Compound & Space group & Case & Theory & Result \\
\hline
Ac$_2$AsI$_2$ & R$\bar{3}$m, rhombohedral & - & LDA & magnetic moment per atom 0.0 μB per atom \\
MgGe$_2$B$_{12}$ & Imma, orthorhombic & - & r2SCAN+rVV10 & magnetic moment per atom 0.0 μB per atom \\
(BF$_3$)(CF$_4$)$_2$(ClO$_2$F) & P1, triclinic & gap: G0W0 & the Bethe-Salpeter equation (on r2SCAN's bands) & BSE binding energy of the lowest singlet exciton 4.939 eV; splitting between the lowest singlet and the lowest bright exciton 2809 meV; offset above S$_1$ of the lowest singlet exciton that is not optically dark 0.000 meV; total oscillator strength per unit volume of the lowest-energy bright exciton 0.19 per nm³; lowest bright exciton oscillator strength for optimally polarised light 0.6 per nm³; exciton singlet–triplet splitting 1348.3 meV \\
LiBiSe$_2$ & P$\bar{3}$m1, trigonal & - & r2SCAN+rVV10 & calculated density 6.46 g/cm3; decomposition energy ΔE$_d$ (compound minus competing phases) 27 meV per atom; atomisation energy per atom 3.19 eV/atom \\
MgCd3 & Pm-3m & - & r2SCAN & magnetic moment per atom 0.0 μB per atom \\
CoSbTe & Pca2$_1$, orthorhombic & - & r2SCAN & volume per atom 20 A^3/atom \\
C15 LaRh2 & Fd-3m & - & r2SCAN & magnetic moment per atom 0.0 μB per atom \\
Ba$_4$Bi$_3$HgO$_{12}$ & R$\bar{3}$c, rhombohedral & - & PBEsol & calculated density 8.20 g/cm3; decomposition energy ΔE$_d$ (compound minus competing phases) -8 meV per atom; total DOS at the Fermi energy 0.08 per eV per atom \\